Simulation summary

Formula	Case	Method	Remark	Lower-bound log₁₀ uptake-rate ratio, oxidised Mo/Si3N4, at 150 °C	Lower-bound log₁₀ uptake-rate ratio, oxidised Mo/Si3N4, at 250 °C	Lower-bound log₁₀ uptake-rate ratio, oxidised Mo/Si3N4, at 350 °C	log10(r_ox-Mo/r_Si3N4) upper bound (150 °C)	log10(r_ox-Mo/r_Si3N4) upper bound (250 °C)	log10(r_ox-Mo/r_Si3N4) upper bound (350 °C)
amorphous MoO3 with 4.1 OH per nm² (a model of molybdenum's native oxide) versus amorphous Si3N4 with 4.3 NH2 and 4.3 NH per nm²	initial uptake of bis(acetylacetonato)dioxomolybdenum with no inhibitor, precursor at 10 Pa	transition-state theory on rev-vdW-DF2//r2SCAN+rVV10 (no better than guessing on published processes)	this method missed its lab check on sticking probabilities; first steps on ideal surfaces, not a film's selectivity; one patch of a glass that a learned potential made; the limits are for a further step that takes 1 s or no time; the slab has a lower form; this approach missed its lab check on selectivity; uptake on Si3N4 may be too low; uptake on oxidised Mo is rough	-6.9	-5.8	-5.1	3.0	-0.3	-0.4